compound; system; method; Bader charge on the reacting Ru atom in the transition state [e]; Bader charge on the reacting S atom in the transition state [e]; Bader charge on the reacting O atom in the transition state [e]
bare (0001) face of ruthenium; "reaction CH3O3S* → CH3O2S* + O* at a full inhibitor layer of methanesulfonic acid (bound by MeSO3H → CH3SO3* + ½ H2; 5.7 per nm²), 1.57 nm² cell"; r2SCAN+rVV10; 0.23; 2.34; -0.75